Computed values

AlCo (space group Pm-3m), P at a vacancy trap on the Co sublattice, P next to 8 Al and 6 Co by PBEsol on rescaled r2SCAN geometries (remark: not checked against measurements; run without spin, though r2SCAN would give the crystal moments; the small cell strains the interstitial, raising its energy) → binding energy of interstitial phosphorus to the vacancy excluding ZPE (positive for attraction) 4.21 eV, P–vacancy binding energy (relative to interstitial P, positive for attraction, with r2SCAN ZPE correction) 4.25 eV
TiN (space group Fm-3m), P at a vacancy trap on the N sublattice, P next to 6 Ti by PBEsol on rescaled r2SCAN geometries (remark: not checked against measurements; the small cell strains the interstitial, raising its energy) → binding energy of interstitial phosphorus to the vacancy excluding ZPE (positive for attraction) 6.73 eV, P–vacancy binding energy (relative to interstitial P, positive for attraction, with r2SCAN ZPE correction) 6.73 eV
MoN (space group Pnma), P trapped at a vacancy of Mo, P next to 3 N by RPBE on rescaled r2SCAN geometries (remark: not checked against measurements; the small cell strains the interstitial, raising its energy) → binding energy of interstitial phosphorus to the vacancy excluding ZPE (positive for attraction) 1.52 eV, P–vacancy binding energy (relative to interstitial P, positive for attraction, with r2SCAN ZPE correction) 1.54 eV
CoSi (space group P213), P trapped at a vacancy of Si, P next to 7 Co and 6 Si by RPBE on rescaled r2SCAN geometries (remark: not checked against measurements) → binding energy of interstitial phosphorus to the vacancy excluding ZPE (positive for attraction) 7.27 eV, P–vacancy binding energy (relative to interstitial P, positive for attraction, with r2SCAN ZPE correction) 7.28 eV
TaN (space group P-6m2), P at a vacancy trap on the N sublattice, P next to 6 Ta and 8 N by r2SCAN+rVV10 on rescaled r2SCAN geometries (remark: not checked against measurements; the small cell strains the interstitial, raising its energy) → binding energy of interstitial phosphorus to the vacancy excluding ZPE (positive for attraction) 9.24 eV, P–vacancy binding energy (relative to interstitial P, positive for attraction, with r2SCAN ZPE correction) 9.24 eV